First-principles data

Formula, Symmetry, System, Method, Remark, Single-spin-channel residual resistivity ρ0 (spin parallel to the initial magnetisation) [micro-ohm cm], Residual resistivity ρ_↓ of the spin channel antiparallel to the initial magnetic moments [micro-ohm cm]
Co2Si, "Pnma, No. 62", "randomly located silicon vacancy defects (V_Si), defect concentration 36% on the Si sublattice, 12.0 per 100 sites overall, FM starting configuration, frozen lattice, orientationally averaged", LDA + Kubo-Greenwood on PBEsol geometries, "may be somewhat high, as the method gives the perfect crystal a resistivity too; unreliable and perhaps mostly an artifact, as the method gives even the perfect crystal a sizable resistivity; the host has few or slow carriers, so it may be off severalfold; any ferromagnetism of this host is weak, and may not be real; the lattice partly rebuilt itself on relaxing; a cell changed shape, which a film might not allow; not fully relaxed", 220, 280
CoAl, "Pm-3m, No. 221", "atomic site-swapping disorder, S = 0.00 on a scale from 0 (random) to 1 (ordered), ferromagnetic start, no lattice vibrations, directional average", LDA + Kubo-Greenwood on PBEsol geometries, "not checked against measurements; the lattice partly rebuilt itself on relaxing; a cell changed shape, which a film might not allow", 260, 370